Simulation summary

- gaseous NbF5(OMe2)⁺, doublet, in loosely held pieces, cation of: (dimethyl ether)pentafluoroniobium: ωB97X-D3(BJ) shortest Nb-F distance 1.818 Å, Nb-O distance 4.574 Å